Simulation summary

Task: estimate the r²SCAN+D3(BJ) result for tin ditelluride (SnTe2) (R-3m, rhombohedral).
Answer: E_form -0.14 eV atom⁻¹

Task: estimate the HSEsol result for the Pd2Co3Fe(10-10) surface (P-3m1, trigonal) (d_slab = 6.8 Å).
Answer: DOS within ~0.2 eV of EF 0.297 states/eV per atom, spin polarization near EF -32.89 % and maximum spin magnetic moment on a single atom 3.218 μ_B